First-principles data

[DFT (r2SCAN)] Ca₃Au₄Ge₂ (space group C2/m): minimum distance between any two atoms = 2.568 Å
[GFN1-xTB (tight binding)] Ge₂C₃ (space group Cm): average volume per atom = 11.0 Å³ per atom
[r2SCAN-L] orthorhombic PtSi, substitutional W on the Pt site (W_Pt), 1 of 16 replaced (remark: doubtful: it includes the strain energy of another functional's geometry): substitution energy E_sub = 1.19 eV
[DFT (r2SCAN)] CsRbCd₂SbAs (space group P1): calculated band gap = 0.18 eV